Within rMS-RPBEl, AlAu₂Zn (#123) is found to have a volume of 16 A^3/atom.